r²SCAN+rVV10 run on Pt3NiSiGe3 [Pm], Pd substituting for Pt (next to 4 Ge, 4 Pt and 2 Si), 8.33% Pd finished: density of states within about 0.4 eV of the Fermi level = 0.294 states/eV per atom
DFT-PBEsol run on KNa4Ba intermetallic [P-6m2, no. 187] finished: density of states within about 0.4 eV of the Fermi level = 0.751 states/eV per atom
DFT-PBEsol run on ThCr2Si2-type Rh2BaAs2, Cs_{Ba} center, substituted fraction x = 1/5 finished: density of states within about 0.4 eV of the Fermi level = 0.613 states/eV per atom
DFT-PBE run on Nb3C2N [P6322, no. 182] finished: density of states within about 0.4 eV of the Fermi level = 0.454 states/eV per atom, energy of mixing from NbN and NbC in the P63/mmc structure = -9.661 meV/atom